Task: estimate the DFT (PBE) result for CoCuGaAs (space group Pmn21, No. 31).
Answer: E_form -0.1 eV atom⁻¹

Task: estimate the PBE+D3(BJ) result for tetradymite-type Bi2Se2Te.
Answer: E_form -0.3 eV atom⁻¹
In experiments on it, the formation enthalpy is -128 kJ/mol.